Computed values

- OH-covered SiO<sub>2</sub> (101) surface (α-cristobalite model) with 4.9 (Si-O)3Si-OH groups per nm², etch step (*NH)(*O)2SiF + H2O(g) → (*O)2SiF(OH)···*NH2 (H2O adding across the Si-N back bond; NH in place of one of the site's O neighbours), surface area of 1.63 nm² per cell: ωB97M-V//r2SCAN+rVV10 with a CCSD(T) cluster correction (remark: r2SCAN+rVV10 missed its lab check on barriers) activation barrier (from the adsorbed state) 1.71 eV, transition-state energy (relative to the separated reactants) 1.09 eV, reverse barrier 1.18 eV